DFT (PBEsol) gives Mg2RhCuO6 (R3) (uniaxial strain ε = +1% along [11-20]) a strain energy of 0.514 meV atom⁻¹ and a stress along the uniaxial loading direction (positive for tension) of 1.787 GPa. DFT (PBEsol) gives Zr4HfWN6 (C2/m) a bulk modulus of 170 GPa.